* C6H9N5Pd (P-1, no. 2), at p = 2 GPa: TASK (remark: doubtful) electron band mass 4.44 m_0
* In3Ga2AsSb4 (R3m, no. 160), ε_biax = +1% in the (0001) plane, all other strains zero: PBEsol mean density of states in a window of roughly ±0.2 eV centred on EF 0.048 states/eV per atom, total energy per atom referenced to zero strain 2.032 meV atom⁻¹, average in-plane stress (σxx + σyy)/2 (tensile > 0) 1.085 GPa
* Pt2NbGe2 (I4/mmm, no. 139): r2SCAN cell volume per atom 16.6 Å³ per atom
* MgHg2Be2S5 (I-4m2): r2SCAN electron band mass 0.21 m_0
* Nb5MoRu4 (P4/mmm): PBEsol cell volume per atom 15.6 Å³ per atom
* Ti4N3SO (Cm), +0.8% biaxial strain in the (001) plane: PET-OMat-S (machine-learned potential) total energy per atom referenced to zero strain 1.722 meV atom⁻¹, average in-plane stress (σxx + σyy)/2 (tensile > 0) 2.803 GPa
* Ti2Cl3Br3 (Amm2, no. 38), +1.5% equibiaxial strain in (010): rev-vdW-DF2 total energy per atom referenced to zero strain 1.205 meV atom⁻¹, average in-plane stress (σxx + σyy)/2 (tensile > 0) 0.771 GPa
* InGa2Al4N7 (R3m, no. 160): r2SCAN electron band mass 0.31 m_0
* Zr2Sn (P4/nmm, no. 129): PET-MAD-S 1.6 (machine-learned potential) G_VRH 37.44 GPa, E_Hill 99.40 GPa, second-order elastic constant C11 111.2 GPa, second-order elastic constant C12 86.39 GPa, second-order elastic constant C13 72.95 GPa, second-order elastic constant C33 192.9 GPa
* Ga2CS (P-4m2): RPA@r2SCAN heat of formation -0.31 eV per atom
* Hf3Pt2FeAl3 (P-62m, no. 189): PBEsol heat of formation -0.82 eV per atom
* AgAl (Cmmm, no. 65): r2SCAN D_calc 5.824 g/cc, average nearest-neighbor distance 2.717 angstrom, cell length a 5.511 angstrom, b-axis length 9.543 angstrom, lattice parameter c 4.387 angstrom, mean distance between the aluminum site and the 6 closest atoms 2.725 angstrom
* Pd2CuIn (Fm-3m, no. 225): r2SCAN mean density of states in a window of roughly ±0.2 eV centred on EF 0.386 states/eV per atom, ⟨vF⟩ 8.523 10⁵ m/s
* layered hexagonal MgMoN2, +3% equibiaxial strain in (0001): GW (G0W0@PBEsol) calculated direct gap Eg,dir 1.946 eV
* VMn4Mo5 (P4/mmm, no. 123): r2SCAN (remark: doubtful: a missing or small moment may come from starting with too little spin, or none) cell volume per atom 13.3 Å³ per atom
* BiTaS4 (C2/m): HSE06+D3(BJ) (remark: doubtful: it includes the strain energy of another functional's geometry) heat of formation -0.75 eV per atom
* RuRhNi2Cu8 (I4/mmm): LDA (remark: doubtful) total magnetic moment per atom 0.00 Bohr magnetons per atom
* Ca2Al3Ga5 (Pm, no. 6): r2SCAN+SOC cell volume per atom 20.0 Å³ per atom
* Y2CoIr2Rh (C2/m, no. 12): HISS cell volume per atom 16.8 Å³ per atom
* Au3In3S3Te2Se (Cm, no. 8): PBEsol heat of formation -0.19 eV per atom
* C10H10O4Se2 (P-1, no. 2), lattice parameters set to C10H10O4S2 values: MVS electron band mass 1.61 m_0
* Ba2MgHgO4 (P2/m, no. 10): M06 calculated direct gap Eg,dir 3.951 eV
* VZn7 (Fm-3m, no. 225): PBEsol D_calc 7.649 g/cc, average nearest-neighbor distance 2.692 angstrom, cell length a 7.615 angstrom, mean distance between the vanadium site and the 12 closest atoms 2.692 angstrom
* Mn2CoZn (F-43m, no. 216): MACE-MPA-0 (machine-learned potential) (remark: not the ground state) G_VRH 49.34 GPa, E_Hill 131.8 GPa, second-order elastic constant C11 145.6 GPa, second-order elastic constant C12 127.9 GPa, second-order elastic constant C44 125.2 GPa, Poisson's ratio (Voigt–Reuss–Hill average) 0.336